Simulation summary

- (101) surface of α-cristobalite SiO2 with a single-silanol density of 4.9 nm⁻², Si atom (in a molecule with no bond to the surface; bonded to 2 H and 2 N) of intact adsorbed SiH2(NHtBu)2, coverage 0.61 per nm²: PBEsol ΔSCF on r²SCAN+rVV10 geometries (remark: not checked against measurements) core-level Si 2p3/2 binding-energy shift (relative to Si bonded to 2 H and 2 N in gaseous SiH2(NHtBu)2) 0.57 eV